First-principles data

At the DFT (r2SCAN) level, a RuGa contact to GaAs(110) shows a γ$_{int}$ of 0.96 J m⁻².
According to DFT (r2SCAN), IrSi on N-terminated diamond(111) has a γ$_{int}$ of 5.01 J m⁻².
At the DFT (r2SCAN) level, a Hf$_{2}$Pd contact to AlN(10$\bar{1}$0) shows a γ$_{int}$ of 1.35 J m⁻².
According to DFT (r2SCAN), a Mo$_{3}$Si contact to Si(110), with Ca segregation has a γ$_{int}$ of 0.98 J m⁻².
At the DFT (r2SCAN) level, a Pd contact to InP(110) shows a γ$_{int}$ of -1.95 J m⁻².
According to DFT (r2SCAN), a PdSn contact to ZnO(000$\bar{1}$) has a γ$_{int}$ of 1.44 J m⁻².
According to DFT (r2SCAN), a Zr$_{3}$In contact to 6H-SiC(0001) has a γ$_{int}$ of 0.40 J m⁻².
At the DFT (r2SCAN) level, ZrCu5 on ZnO(10-10) shows a γ$_{int}$ of -0.49 J m⁻².